Computed values

When the gas-phase dissociation NiMe2(tmeda) → NiMe(tmeda) + CH3 (tmeda: tetramethylethylenediamine) is calculated with B2GP-PLYP-D3(BJ)//ωB97X-D3(BJ) (remark: not checked against measurements), the bond dissociation energy at 0 K is 1.74 eV.

We ran PBE0-D3(BJ)//ωB97X-D3(BJ) on the gas-phase dissociation CoCp(PF3) → Co(PF3) + Cp (remark: not checked against measurements) and found that its bond dissociation energy at 0 K is 4.05 eV.

We ran PBE0-D3(BJ)//ωB97X-D3(BJ) on the gas-phase dissociation TeCl(NHtBu) → TeCl + NHtBu (remark: not checked against measurements) and found that its bond dissociation energy at 0 K is 2.22 eV.

When the gas-phase dissociation InCl2(iPr-amd) → InCl2 + iPr-amd (iPr-amd: N,N'-diisopropylacetamidinato) is calculated with B2GP-PLYP-D3(BJ)//ωB97X-D3(BJ) (remark: not checked against measurements), the bond dissociation energy at 0 K is 3.86 eV.

When the gas-phase dissociation Sc(tBu)Cl2 → Sc(tBu)Cl + Cl is calculated with CCSD(T)//ωB97X-D3(BJ) (remark: not checked against measurements), the bond dissociation energy at 0 K is 5.44 eV.

When the gas-phase dissociation Y(NEtMe)2(OH) → Y(NEtMe)2 + OH is calculated with B2GP-PLYP-D3(BJ)//ωB97X-D3(BJ) (remark: not checked against measurements), the bond dissociation energy at 0 K is 5.41 eV.

When the gas-phase dissociation GeMe3(NiPr2) → GeMe2(NiPr2) + CH3 is calculated with r2SCAN-D4//ωB97X-D3(BJ) (remark: not checked against measurements), the bond dissociation energy at 0 K is 2.94 eV.

When the gas-phase dissociation MoO2(OiPr) → MoO(OiPr) + O is calculated with CCSD(T)//ωB97X-D3(BJ) (remark: not checked against measurements; some of this molecule's thresholds have a large triples correction), the bond dissociation energy at 0 K is 6.45 eV.

When the unimolecular gas-phase decomposition of FeI(CO)3 to FeI(CO)2 + CO is calculated with CCSD(T)//ωB97X-D3(BJ) (remark: not checked against measurements; some of this molecule's thresholds have a large triples correction; a ground state's spin is unsure), the bond dissociation energy at 0 K is 1.11 eV.

When the gas-phase dissociation LaEt2(OH) → LaEt2 + OH is calculated with B2GP-PLYP-D3(BJ)//ωB97X-D3(BJ) (remark: not checked against measurements), the bond dissociation energy at 0 K is 5.36 eV.

We ran B2GP-PLYP-D3(BJ)//ωB97X-D3(BJ) on the gas-phase dissociation Sb(NEtMe)2(OH) → Sb(NEtMe)2 + OH (remark: not checked against measurements) and found that its bond dissociation energy at 0 K is 3.65 eV.

We ran PBE0-D3(BJ)//ωB97X-D3(BJ) on the gas-phase dissociation Ga(NH2)(NHtBu)2 → Ga(NH2)(NHtBu) + NHtBu (remark: not checked against measurements) and found that its bond dissociation energy at 0 K is 3.40 eV.

We ran CCSD(T)//ωB97X-D3(BJ) on the gas-phase dissociation AlMe2(OtBu) → AlMe(OtBu) + CH3 (remark: not checked against measurements) and found that its bond dissociation energy at 0 K is 3.54 eV.

When the gas-phase dissociation Hf(OMe)4(py) → Hf(OMe)4 + pyridine (py: pyridine) is calculated with ωB97M-V//ωB97X-D3(BJ) (remark: not checked against measurements), the bond dissociation energy at 0 K is 0.67 eV.

When the gas-phase dissociation Hf(vinyl)(NMe2)3 → Hf(vinyl)(NMe2)2 + NMe2 is calculated with ωB97M-V//ωB97X-D3(BJ) (remark: not checked against measurements), the bond dissociation energy at 0 K is 4.20 eV.

We ran PBE0-D3(BJ)//ωB97X-D3(BJ) on the gas-phase dissociation CoCp(NCMe) → Co(NCMe) + Cp (NCMe: acetonitrile) (remark: not checked against measurements; a ground state's spin is unsure) and found that its bond dissociation energy at 0 K is 3.78 eV.

We ran CCSD(T)//ωB97X-D3(BJ) on the gas-phase dissociation Mo(acac) → Mo + acac (acac: acetylacetonato) (remark: not checked against measurements; a ground state's spin is unsure) and found that its bond dissociation energy at 0 K is 3.14 eV.

We ran B2GP-PLYP-D3(BJ)//ωB97X-D3(BJ) on the gas-phase dissociation Ru(CO)3(NCMe) → Ru(CO)2(NCMe) + CO (NCMe: acetonitrile) (remark: not checked against measurements) and found that its bond dissociation energy at 0 K is 1.57 eV.

When the gas-phase dissociation HfCp(NMe2) → Hf(NMe2) + Cp is calculated with CCSD(T)//ωB97X-D3(BJ) (remark: not checked against measurements), the bond dissociation energy at 0 K is 4.17 eV.

We ran r2SCAN-D4//ωB97X-D3(BJ) on the gas-phase dissociation Nb(O)HEt2 → Nb(O)Et2 + H (remark: not checked against measurements) and found that its bond dissociation energy at 0 K is 2.97 eV.

We ran ωB97M-V//ωB97X-D3(BJ) on the gas-phase dissociation WCl5(OSiMe3) → WCl4(OSiMe3) + Cl (remark: not checked against measurements; far from the other functionals) and found that its bond dissociation energy at 0 K is 1.97 eV.

When the gas-phase dissociation Ti(iPr)Cl3 → Ti(iPr)Cl2 + Cl is calculated with CCSD(T)//ωB97X-D3(BJ) (remark: not checked against measurements; some of this molecule's thresholds have a large triples correction), the bond dissociation energy at 0 K is 4.42 eV.

When the gas-phase dissociation IrCp(CO)(thf) → IrCp(CO) + THF (thf: tetrahydrofuran) is calculated with ωB97M-V//ωB97X-D3(BJ) (remark: not checked against measurements; a ground state's spin is unsure), the bond dissociation energy at 0 K is 1.16 eV.

We ran B2GP-PLYP-D3(BJ)//ωB97X-D3(BJ) on the gas-phase dissociation CoCp(CO)(OH2) → Co(CO)(OH2) + Cp (remark: not checked against measurements; a ground state's spin is unsure; spin-contaminated; an electronic state is unsure) and found that its bond dissociation energy at 0 K is 3.09 eV.